amorphous hydrogenated silicon carbonitride (a-SiCN:H) containing 39 at.% hydrogen (Si36N22C28H54 model), reaction Si-CH3 + NH3 → Si-NH2 + CH4 of one molecule with one Si-CH3 bond, at one 1.86 Å bond picked for a low transition state, with the attacked Si bonded to 2 N and 2 C, and the leaving C to 3 H and 1 Si at angles of 110°, 111° and 112° to the bond; PBE0-D3(BJ) on r²SCAN+rVV10 geometries (remark: the glass is a bond-switching model); calculated gap of the cell at Γ (before the molecule comes) 5.39 eV; calculated gap of the cell at Γ (with the molecule beside it, before it reacts) 5.37 eV; calculated gap of the cell at Γ (at the transition state) 5.37 eV; calculated gap of the cell at Γ (in the product) 5.39 eV
a-Si2N2O, reaction Si-N + HF → Si-F + H-N of one molecule with one Si-N bond, at one 1.75 Å bond picked as typical, with the attacked Si bonded to 4 N, and the leaving N to 3 Si at angles of 109° and 121° to the bond; PBE0-D3(BJ) on r²SCAN+rVV10 geometries (remark: a learned potential made the glass); calculated gap of the cell at Γ (before the molecule comes) 5.91 eV; calculated gap of the cell at Γ (with the molecule beside it, before it reacts) 5.89 eV